At the optB86b-vdW on r2SCAN geometries level, vacancy-mediated palladium diffusion in iridium monosilicide (Pnma) (substitutional on the Ir site, paired with an Ir vacancy, b < a < c setting) (remark: not checked against measurements; an upper bound; activation energies built on it missed their lab check) shows a migration barrier (along [010]) of 2.90 eV, a upper bound on the migration barrier (within the (100) plane) of 2.96 eV, a upper bound on the migration barrier (in all three dimensions) of 3.00 eV and a top of the highest hop in which the guest moves (above the lowest guest-vacancy pair) of 2.90 eV.
At the r2SCAN level, Na migration by the vacancy mechanism in V2N (P-31m) (on V's site, paired with a vacancy of V) (remark: not checked against measurements; activation energies built on it missed their lab check) shows a migration barrier (in all three dimensions) of 3.21 eV and a top of the highest hop in which the guest moves (above the lowest guest-vacancy pair) of 1.60 eV.
According to RPBE, diffusion of the interstitial O in bulk tetragonal MoSi2 (remark: the same calculation in r2SCAN missed its lab check) has a migration barrier of 0.82 eV.
At the PBEsol level, diffusion of the Si self-interstitial along the Σ5 (310)[001] symmetric tilt grain boundary in fluorite CoSi2 (remark: not checked against measurements; the defect's lowest form includes an antisite, and might come apart; a path might leave an antisite behind) shows a migration barrier (along [001]) of 1.46 eV.
According to RPBE, diffusion of the pair of substitutional Cu and a vacancy on Al sites along the Σ5 (310)[001] symmetric tilt grain boundary in CsCl-type RhAl (remark: not checked against measurements) has a migration barrier (along [001]) of 1.15 eV, a migration barrier (along [1-30]) of 4.07 eV, a migration barrier in the easiest direction minus the bulk's of -1.09 eV and a migration barrier in the easiest direction minus the bulk's, plus the segregation energy of -1.33 eV.
At the optB86b-vdW on r2SCAN geometries level, Sn migration by the interstitial mechanism in Ni3Si (Pm-3m) (remark: not checked against measurements; a lower, disordered structure isn't counted) shows a migration barrier (in all three dimensions) of 1.69 eV and a solution energy at the highest saddle (against bulk Sn) of 6.46 eV.
According to optB86b-vdW on r2SCAN geometries, vacancy-mediated molybdenum diffusion in Al3Ni2 (P-3m1) (replacing nickel, with a nickel-site vacancy as its partner) (remark: not checked against measurements; an upper bound; activation energies built on it missed their lab check) has a migration barrier (within the (001) plane) of 2.33 eV, a upper bound on the migration barrier (in all three dimensions) of 3.02 eV and a top of the highest hop in which the guest moves (above the lowest guest-vacancy pair) of 1.96 eV.
At the r2SCAN level, Cd migration by the vacancy mechanism in MgO (Fm-3m) (path: the lowest for long-range travel, on Mg's site, paired with a vacancy of Mg, charge -2) (remark: not checked against measurements) shows a migration barrier of 2.09 eV, a migration volume (positive if pressure raises the barrier) of 5.4 Å³, a slope of the migration barrier with tensile biaxial strain in the (001) plane (minimum over orientations) of -129 meV/%, a slope of the migration barrier with tensile biaxial strain in the (001) plane (maximum over orientations) of -52 meV/%, a slope of the migration barrier with tensile strain under uniaxial stress along [110] (minimum over orientations) of -150 meV/% and a slope of the migration barrier with tensile strain under uniaxial stress along [110] (maximum over orientations) of 27 meV/%.
At the r2SCAN level, In migration by the interstitial mechanism in TiN (Fm-3m) (remark: not checked against measurements) shows a migration barrier (in all three dimensions) of 1.55 eV, a solution energy at the highest saddle (against bulk In) of 16.12 eV, an energy of the true interstitial above the lowest form, where it takes a host atom's site of 1.11 eV and a migration barrier as a true interstitial, never resting on a host atom's site of 0.44 eV.
At the RPBE on r2SCAN geometries level, gold interstitial migration in rhodium monosilicide (Pnma) (cell setting with b < a < c) (remark: not checked against measurements) shows a migration barrier (along [010]) of 0.83 eV, a migration barrier (in all three dimensions) of 1.58 eV and a solution energy at the highest saddle (against bulk Au) of 4.43 eV.
At the PBEsol level, cobalt interstitial migration in cassiterite (stannic oxide) (path: the lowest for long-range travel along one line, charge +3) (remark: a change of spin could lower the barrier; not checked against measurements) shows a migration barrier of 1.15 eV and a migration volume (positive if pressure raises the barrier) of 4.1 Å³.
At the RPBE on r2SCAN geometries level, vacancy-mediated calcium diffusion in copper (Fm-3m) (replacing copper, with a copper-site vacancy as its partner) (remark: not checked against measurements) shows a migration barrier (in all three dimensions) of 0.78 eV, a top of the highest hop in which the guest moves (above the lowest guest-vacancy pair) of 0.78 eV and a solute-vacancy binding energy (positive if they attract) of 0.64 eV.
At the PBEsol on r2SCAN geometries level, Re migration by the vacancy mechanism in Ti2AlC (P63/mmc) (on Al's site, paired with a vacancy of Al) (remark: not checked against measurements; activation energies built on it missed their lab check) shows a migration barrier (within the (001) plane) of 0.79 eV and a top of the highest hop in which the guest moves (above the lowest guest-vacancy pair) of 0.79 eV.
According to optB86b-vdW on r2SCAN geometries, magnesium interstitial migration in hafnium mononitride (Fm-3m) (remark: not checked against measurements) has a migration barrier (in all three dimensions) of 1.77 eV and a solution energy at the highest saddle (against bulk Mg) of 11.31 eV.
At the optB86b-vdW on r2SCAN geometries level, Y migration by the vacancy mechanism in ZrC (Fm-3m) (on Zr's site, paired with a vacancy of Zr) (remark: not checked against measurements; a lower path may be missing; activation energies built on it missed their lab check) shows a migration barrier (in all three dimensions) of 4.86 eV and a top of the highest hop in which the guest moves (above the lowest guest-vacancy pair) of 3.51 eV.
At the RPBE on r2SCAN geometries level, vacancy-mediated rhodium diffusion in tungsten silicide (I4/mmm) (replacing tungsten, with a tungsten-site vacancy as its partner) (remark: not checked against measurements; an upper bound; activation energies built on it missed their lab check) shows a migration barrier (within the (001) plane) of 6.33 eV, a upper bound on the migration barrier (in all three dimensions) of 7.22 eV and a top of the highest hop in which the guest moves (above the lowest guest-vacancy pair) of 5.07 eV.